Simulation summary

When LaZr2 (Cmcm, #63) is calculated with r2SCAN, the permittivity at 633 nm (ε1) is -8.9 and the permittivity at 633 nm (ε2) is 26.
We ran r2SCAN on Sc4Ni2PdAg (R-3m, #166) and found that its permittivity at 633 nm (ε1) is -0.92 and its permittivity at 633 nm (ε2) is 8.9.
We ran r2SCAN on La6Co2Al (Immm, #71) and found that its permittivity at 633 nm (ε1) is -4.8 and its permittivity at 633 nm (ε2) is 23.
When La8PdAg2 (C2/m, #12) is calculated with r2SCAN, the permittivity at 633 nm (ε1) is -13 and the permittivity at 633 nm (ε2) is 21.